{"compound": "ligand-exchange equilibrium [TaF5(OH)]⁻ + HF ⇌ [TaF6]⁻ + H2O in water", "method": "ωB97M-V/SMD//B3LYP-D4 with 12 explicit outer waters plus a DLPNO-CCSD(T) correction found without them", "remark": "not checked against measurements, and ωB97M-V/SMD's mean absolute error on binding constants is 1.8 log units", "log10(K_eq) at T = 25 °C": 1.3}
{"compound": "SiPh(OMe)3 adsorbed on Si(100)-(2×1), with one H on each dimer atom", "system": "coverage 0.42 per nm², intact", "method": "r2SCAN+rVV10", "slab deformation energy [eV]": 0.01, "E(adsorbate in adsorbed geometry) − E(relaxed free adsorbate) [eV]": 0.05, "interaction energy of adsorbate and substrate frozen in their adsorbed geometries [eV]": -0.57, "nonlocal dispersion contribution to the adsorption energy [eV]": -0.43}
{"compound": "Rh/N/Rh sandwich with fcc (001) leads and an N coverage of 6.9 atoms/nm²", "system": "listed from the bottom up, close-packed rows parallel", "method": "LAK + Landauer transport", "remark": "the same calculation in r2SCAN missed its lab check on sharp joins of pure metals; an idealized interface", "RA product [fΩ m²]": 0.506, "mean electron reflection probability [%]": 54.9, "Landauer G/A [×10¹⁵ S/m²]": 1.085}
{"compound": "reaction tmm* + O* → CH2C(CH)CH2* + OH* on Ru(10-11)", "system": "tmm: trimethylenemethane", "method": "rev-vdW-DF2", "remark": "not checked against measurements", "reaction energy with each species adsorbed separately [eV]": 0.46}
{"compound": "the reaction HCOOH* → CHOH* + O* on Mo(110) precovered with 5.3 Br per nm²", "system": "1.12 nm² cell", "method": "harmonic transition-state theory on RPBE//rev-vdW-DF2", "remark": "the layer rearranges into a higher form than its reference, and a lower one may exist; an adsorbed state may be short-lived; the barrier may be too high, as the path starts above the reactants' lowest state", "log10(k_rev/s⁻¹) at 300 °C, per site at unit coverages": 1.9}
{"compound": "gaseous NiF(acac)⁺", "system": "doublet, cation of: (acetylacetonato)fluoronickel", "method": "PBE0-D3(BJ)//ωB97X-D3(BJ)", "remark": "a ground state's spin is unsure", "relative electronic energy of the quartet state (doublet = 0) [eV]": 0.00}
{"compound": "polar dissociation of an isolated SbOBr3 molecule to SbBr3⁺ and O⁻ by electron impact", "method": "PBE0-D3(BJ)//ωB97X-D3(BJ)", "remark": "not checked against measurements", "thermochemical reaction threshold ΔE(0 K) [eV]": 10.48}
{"compound": "unsupported (0001) nanosheet of 6 cation layers taken from the wurtzite polymorph of GaN (P6_3mc)", "system": "2×2 cell, with 3 × (OH⁻ added on the positive face and H⁺ added on the negative face) per 35 Å² cell", "method": "r2SCAN+rVV10", "remark": "not checked against measurements", "bulk-normalized polar displacement at the slab center (component along the bulk polarization) [%]": 101, "abs. IP polar displacement, cations vs. anions, film center [Å]": 0.000, "mid-film polar displacement δ_z (cations relative to anions, z toward the positive face) [Å]": 0.647}